4H-silicon carbide [P6_3mc, No. 186], scandium substituting for silicon neighboring chlorine substituting for carbon, 4H polytype, charge +1, spin 1/2, on the quasi-cubic site of C and the quasi-cubic site of Si, about Cs symmetry, nucleus: Si with 4 C at 1.88 to 1.90 Å, 3.31 Å from the atom with the most spin by PBEsol on HSE06 geometries -> net spin within the atom's Voronoi cell 0.018 electrons
m-hafnia, titanium substituting for hafnium neighboring lutetium substituting for hafnium, charge +2, spin 3/2, about C1 symmetry, nucleus: Ti with 7 O at 1.83 to 2.21 Å, part of the defect, 2.12 Å from the atom with the most spin by r2SCAN on HSE06 geometries -> net spin within the atom's Voronoi cell -0.055 electrons